O1-nickel(IV) oxide [P-3m1] by G0W0 with the Bethe-Salpeter equation (from r2SCAN) => lowest direct exciton energy (G0W0+BSE) 1.90 eV, calculated excitonic binding energy entering the optical bandgap 0.22 eV
Be1 Cd1 O2 [I-42d] by G0W0 with the Wannier-Mott model (from r2SCAN) (remark: with the binding by the Wannier-Mott model) => lowest direct exciton energy (G0W0+BSE) 3.31 eV
LiGeSbTe3 [P3m1] by G0W0 with the Wannier-Mott model (from r2SCAN) (remark: with the binding by the Wannier-Mott model) => lowest direct exciton energy (G0W0+BSE) 1.17 eV
hemimorphite (Zn4Si2O7(OH)2·H2O) by G0W0 with the Bethe-Salpeter equation (from r2SCAN) => lowest direct exciton energy (G0W0+BSE) 5.97 eV, calculated excitonic binding energy entering the optical bandgap 0.83 eV
γ-dicalcium germanate by G0W0 with the Bethe-Salpeter equation (from r2SCAN) => lowest direct exciton energy (G0W0+BSE) 5.92 eV, calculated excitonic binding energy entering the optical bandgap 0.72 eV
Ge1 In1 Se3 [P-31m] by G0W0 with the Wannier-Mott model (from r2SCAN) => lowest direct exciton energy (G0W0+BSE) 1.95 eV
As2 B1 Rb3 [C2/c] by G0W0 with the Bethe-Salpeter equation (from r2SCAN) => lowest direct exciton energy (G0W0+BSE) 2.46 eV, calculated excitonic binding energy entering the optical bandgap 0.58 eV
double perovskite LiLa2SbO6 by G0W0 with the Bethe-Salpeter equation (from r2SCAN) => lowest direct exciton energy (G0W0+BSE) 6.72 eV, calculated excitonic binding energy entering the optical bandgap 0.52 eV
delafossite CuAlO2 [R-3m] by G0W0 with the Bethe-Salpeter equation (from r2SCAN) => lowest direct exciton energy (G0W0+BSE) 2.78 eV, calculated excitonic binding energy entering the optical bandgap 0.45 eV
O4 Sn1 Zr1 [P2/c] by G0W0 with the Bethe-Salpeter equation (from r2SCAN) => lowest direct exciton energy (G0W0+BSE) 5.25 eV, calculated excitonic binding energy entering the optical bandgap 0.55 eV
Dy1 S2 Tl1 [R-3m] by G0W0 with the Wannier-Mott model (from r2SCAN) (remark: with the binding by the Wannier-Mott model) => lowest direct exciton energy (G0W0+BSE) 3.65 eV
In3GaO6 [R-3] by G0W0 with the Bethe-Salpeter equation (from r2SCAN) => lowest direct exciton energy (G0W0+BSE) 3.29 eV, calculated excitonic binding energy entering the optical bandgap 0.18 eV
Ca1 N10 Si7 [Pc] by G0W0 with the Bethe-Salpeter equation (from r2SCAN) => lowest direct exciton energy (G0W0+BSE) 5.42 eV, calculated excitonic binding energy entering the optical bandgap 0.49 eV
rocksalt calcium monotelluride [Fm-3m] by G0W0 with the Bethe-Salpeter equation (from r2SCAN) => lowest direct exciton energy (G0W0+BSE) 4.18 eV, binding energy E_b of the lowest singlet exciton (G₀W₀ bands) 0.202 eV
B20 RuGe [P213] by G0W0 with the Wannier-Mott model (from r2SCAN) (remark: with the binding by the Wannier-Mott model) => lowest direct exciton energy (G0W0+BSE) 0.40 eV
Ca1 O6 Sn1 Ti2 [Pmc21] by G0W0 with the Bethe-Salpeter equation (from r2SCAN) => lowest direct exciton energy (G0W0+BSE) 2.95 eV, calculated excitonic binding energy entering the optical bandgap 0.32 eV